DFT results

crystal & space group & case & theory & remark & E$_{vac}$ − E$_F$ [eV] \\
\hline
Cu$_5$Ni & No. 12 & (100) slab, 3.8 Å thick film & LDA & - & 4.62 \\
AlAu$_2$Zr & No. 225 & (110) slab, 9.3 Å thick film & r²SCAN+SOC & - & 4.57 \\
Ag$_2$GeS$_3$ & No. 44 & (010) slab, 11.6 Å thick film & LDA & doubtful & 5.37 \\
GaRhLa & No. 189 & (10-10) slab, 12.3 Å thick film & r²SCAN+SOC & - & 2.52 \\
CoMn$_3$ & No. 139 & (100) slab, 3.5 Å thick film & HSE & - & 3.69 \\
Ag$_4$TeSe$_5$ & No. 87 & (110) slab, 6.2 Å thick film & r²SCAN+SOC & - & 5.33 \\
W7Ag & Cmmm & (010) surface, 6.6 Å film & HSE & - & 4.86 \\
Ru$_2$SrSiP & No. 107 & (100) slab, 6.2 Å thick film & optB86b-vdW & - & 4.04 \\
In$_2$ZnPd$_2$ & No. 127 & (100) slab, 3.4 Å thick film & r²SCAN & - & 4.30 \\
Sc$_2$SeS & No. 194 & (11-20) slab, 3.7 Å thick film & r²SCAN & - & 3.73 \\
Ba2MgAu6Si & R-3m & (10-10) surface, 7.8 Å film & r²SCAN & - & 3.52 \\
AuLuSi & No. 187 & (11-20) slab, 4.3 Å thick film & r²SCAN & - & 4.27 \\
CuRu$_4$Nb$_3$ & No. 139 & (100) slab, 6.6 Å thick film & GGA-PBEsol & - & 4.73 \\
SnGe8C & R3m & (11-20) surface, 3.9 Å film & GGA-PBEsol & - & 4.42 \\
Co$_3$Ru$_5$ & No. 156 & (11-20) slab, 6.6 Å thick film & HSE & doubtful & 4.31 \\
Zn$_5$Zr$_2$Sc & No. 139 & (100) slab, 6.6 Å thick film & HISS & - & 4.03 \\
MoW$_2$Nb$_2$Ta & No. 38 & (010) slab, 9.0 Å thick film & GGA-PBEsol & - & 4.67 \\
Ga$_3$AuLa$_3$Ge$_2$ & No. 189 & (10-10) slab, 18.9 Å thick film & N12 & - & 2.20 \\
Au$_6$RhZr$_2$ & No. 12 & (001) slab, 12.5 Å thick film & HSE12s & - & 4.66 \\
Ru$_2$YGeSi & No. 107 & (100) slab, 4.2 Å thick film & GGA-PBEsol & - & 4.47 \\
Pt$_2$Mo & No. 71 & (001) slab, 8.3 Å thick film & r²SCAN & - & 5.46 \\
Ga$_3$PtBa & - & (100) film, approximately 11 Å thick, with Al on the outermost Ga sites & r²SCAN & - & 3.56 \\
Cr$_6$Ta$_7$ & No. 166 & (10-11) slab, 8.4 Å thick film & GGA-PBEsol & - & 4.21 \\
SnMn & No. 191 & (10-10) slab, 12.3 Å thick film & HISS & doubtful & 4.29 \\